- HfSn2S3Se3, sheet: PET-OMAD-S (machine-learned potential) energy of mixing from SnSSe and HfSSe as such sheets 7.320 meV/atom